DFT results

Compound, Space group, measured, Functional, Bulk modulus [GPa]
AuPdTa2, "Pmmm, no. 47", -, MACE-MPA-0 (machine-learned potential), 215
HgCd3S3Se, P3m1, -, SevenNet-0 (machine-learned potential), 48
B2NP, "R3m, no. 160", -, GFN1-xTB (tight binding), 214
MoN2Ti, "P3m1, no. 156", -, PET-OMat-S (machine-learned potential), 214
Ba2CuCrF8, Fmmm, -, PET-OMat-S (machine-learned potential), 53
alpha-scandium, -, "bulk modulus 56.7 GPa (α, hcp, 300 K)", PET-OMat-S (machine-learned potential), 50
Sr3NP, Pm-3m, -, PBEsol, 54
wurtzite beryllium telluride, -, BeTe (F-43m): bulk modulus 66.8 GPa, PBE+D3(BJ), 62
Ag3Cu2NiSn2, Pmm2, -, PET-OMat-S (machine-learned potential), 90
CoNi3Si4Ti4, "Pm, no. 6", -, MACE-MPA-0 (machine-learned potential), 168
AlCu2InO4, "P-3m1, no. 164", -, SevenNet-0 (machine-learned potential), 139
Hf2O8TaTi, "P2/m, no. 10", -, SevenNet-l3i5 (machine-learned potential), 185